Computed values

Calculations on MgSc2In (#47) with TM yield a DOS within ~0.4 eV of E_F of 0.915 states/eV per atom.
With DFT-LDA, we obtain for Pt7Cu2 (P-31m) a DOS within ~0.4 eV of E_F of 1.153 states/eV per atom.
Calculations on neutral antisite Ni on the Y sublattice in Y2Ir3NiAl4 (#115) (30 atoms/cell) with DFT-LDA yield a DOS within ~0.4 eV of E_F of 0.536 states/eV per atom.
With HSE06 hybrid DFT, we obtain for Be12Pd (#139) a DOS within ~0.4 eV of E_F of 0.128 states/eV per atom.
With r2SCAN meta-GGA, we obtain for a Zn substitutional on Al (next to 12 Sc) in Sc5Al3 (#12) (1 out of 12) a DOS within ~0.4 eV of E_F of 0.947 states/eV per atom.
With TM, we obtain for a Pb substitutional on Pt (next to 3 Al and 5 Ru) in Ru3Pt4NiAl4 (#8) (1 out of 12) a DOS within ~0.4 eV of E_F of 0.726 states/eV per atom.
Calculations on a Ni substitutional on Co in UCoGa5 (#123) (1 out of 4) with DFT-LDA yield a DOS within ~0.4 eV of E_F of 0.954 states/eV per atom.
Calculations on CaCu5-type YFe5 (#191) with r²SCAN+rVV10 yield a DOS within ~0.4 eV of E_F of 0.754 states/eV per atom, a spin polarization ratio near the Fermi energy of -61.25 % and a largest atomic spin magnetic moment of 2.781 Bohr magnetons.